Calculated properties

Calculations on Mg7Sn (I4/mmm) with DFT-r2SCAN yield an average volume per atom of 22.5 Å³/atom. Calculations on Ac4CuO7 (C2/m) with r²SCAN+U yield an average volume per atom of 16.8 Å³/atom.